Task: estimate the r2SCAN+rVV10 result for C9H10ClNO3 (Cc).
Answer: me* 2.40 m_e

Q: What does r2SCAN give for CoRhGe2 (Pmc2_1)?
A: The elastic modulus c44 is 118 GPa, the elastic modulus c55 is 113 GPa and the elastic modulus c66 is 96.9 GPa.

Q: What does HSE06 give for Li4TiMoO6 (C2)?
A: The maximum magnitude of the atomic-sphere moment μ(Mo) is 1.03 μB.

Q: What does r2SCAN+rVV10 give for BaCeCuSe3 (Cmcm)?
A: The average QTAIM charge of Ba is 1.46 e, the average QTAIM charge of Ce is 1.77 e, the average QTAIM charge of Cu is 0.29 e and the average QTAIM charge of Se is -1.17 e.

Q: What does r2SCAN+U give for Rb3Zn2CoF9 (P-3m1)?
A: The distance to the convex hull is 1 meV/atom and the density ρ is 4.91 g/cc.

Task: estimate the r2SCAN result for SrRhAsF (P4/nmm).
Answer: average interband ε₂ between 800 and 2500 nm 5.5

Task: estimate the r2SCAN+rVV10 result for Y3SbSe2 (Immm).
Answer: plasma frequency 4.99 eV, r.m.s. Fermi speed 7.66 ×10⁵ m/s, λ × ρ0 15.7 ×10⁻¹⁶ Ω m², ωp,min 4.63 eV, maximum plasma frequency 5.26 eV and figure of merit ρλ along the optimal transport axis 14.8 ×10⁻¹⁶ Ω m²

Task: estimate the r2SCAN result for Pm4N2S3 (C2/m).
Answer: 5d-projected electron count per Pm site in the occupied bands 1.7, occupied Pm 5d band centre relative to the VBM -2.40 eV, 2p-projected electron count per N site in the occupied bands 4.0, occupied N 2p band centre relative to the VBM -1.13 eV, 3p-projected electron count per S site in the occupied bands 4.8 and occupied S 3p band centre relative to the VBM -2.39 eV

Task: estimate the r2SCAN+U result for BaSrCoWO6 (R3m).
Answer: 2p-projected electron count per O site in the occupied bands 5.1 and occupied O 2p band centre relative to the VBM -2.83 eV

Task: estimate the r2SCAN+rVV10 shifted to the HSE06 gap result for ZnSeO3·H2O (P2_1/c).
Answer: refractive index n along [010] at λ = 589 nm 1.75, n at 589 nm along the indicatrix axis 59° from the crystallographic c axis 1.84 and refractive index for 589 nm light polarised at an angle of 20° to the a-axis 1.89

Q: What does r2SCAN+rVV10 give for Y4BiAs2 (Cmcm)?
A: The magnetic moment is 0.05 μ_B/atom.

Q: What does r2SCAN+rVV10 give for La6SiP2Se3 (C2/m)?
A: The unscreened Drude ħω_p is 3.58 eV, the smallest eigenvalue of the unscreened plasma frequency tensor is 3.41 eV, the ħω of the lowest plasmon is 12.27 eV, the solar absorptance αs (opaque) is 67 %, the visible light transmittance of a 10 nm film is 62 % and the width of the energy range where the principal components of Re ε differ in sign is 0.00 eV.

Q: What does r2SCAN give for CaAlNbO5 (C2/c)?
A: The formation energy from the elements is -3.21 eV per atom.

Q: What does HSE06 give for CeGdS3 (Pnma)?
A: The calculated VBM–CBM gap is 1.55 eV.

Task: estimate the r2SCAN+rVV10 result for TlSrScBr6 (P-31c).
Answer: electron effective mass in the ab plane 3.3 m_e and me*[001] 2.5 m_e

Task: estimate the r2SCAN result for LaIr2Zn9 (I41/amd).
Answer: width of the energy range where the principal components of Re ε differ in sign 0.00 eV and average interband ε₂ between 800 and 2500 nm 46

Task: estimate the r2SCAN+rVV10 result for K2GeAs2 (Ibam).
Answer: elastic modulus c44 2.9 GPa, elastic modulus c55 10.6 GPa and elastic modulus c66 10.6 GPa

Q: What does r2SCAN+rVV10 give for C19H17N (P21)?
A: The hole effective mass along [010] is 5.5 m_e and the mh* (∥ c) is 33 m_e.

Q: What does r2SCAN give for Zr3PdPt2In2Al (Amm2)?
A: The PDOS(EF) of zirconium 4d orbitals per eV per atom of Zr is 0.44, the PDOS(EF) of palladium 4d orbitals per eV per atom of Pd is 0.068, the PDOS(EF) of platinum 5d orbitals per eV per atom of Pt is 0.14, the PDOS(EF) of indium 5s orbitals per eV per atom of In is 0.016, the PDOS(EF) of indium 5p orbitals per eV per atom of In is 0.11 and the PDOS(EF) of aluminum 3p orbitals per eV per atom of Al is 0.10.

Task: estimate the r2SCAN result for Sc3Mg13 (Amm2).
Answer: unscreened Drude ħω_p 3.11 eV, smallest eigenvalue of the unscreened plasma frequency tensor 2.48 eV, ħω of the lowest plasmon 11.33 eV, plasmonic quality factor −ε1/ε2 at 633 nm 0.84, solar absorptance αs (opaque) 28 % and visible light transmittance of a 10 nm film 27 %

Q: What does r2SCAN+rVV10 give for TiMo2Se4S2 (P3m1)?
A: The plasma frequency is 0.66 eV, the r.m.s. Fermi speed is 1.27 ×10⁵ m/s, the λ × ρ0 is 172 ×10⁻¹⁶ Ω m², the ωp,min is 0.22 eV, the maximum plasma frequency is 0.79 eV and the figure of merit ρλ along the optimal transport axis is 118 ×10⁻¹⁶ Ω m².

Q: What does r2SCAN give for CuMnGeS4 (Imma)?
A: The 4p-projected electron count per Ge site in the occupied bands is 2.1, the 3p-projected electron count per S site in the occupied bands is 4.7 and the band center ε_3p − EF of occupied S states is -4.00 eV.

Task: estimate the r2SCAN result for Ti5FeSb3 (P63/mcm) (remark: metallic, and in good metals electrons carry most of the heat).
Answer: Pugh ratio (K/G) 2.14, longitudinal speed of sound 5.33 km/s, shear wave velocity 2.86 km/s, average sound velocity 3.20 km/s, TD 366 K and κL,min 0.91 W/(m K)

Task: estimate the r2SCAN result for thorium digermanide (Cmcm).
Answer: principal EFG component Vzz at the Th site -7.04 ×10²¹ V/m², quadrupole asymmetry parameter for thorium 0.84, Th quadrupolar coupling magnitude 529 MHz and maximum thorium nuclear quadrupole resonance (NQR) frequency 144 MHz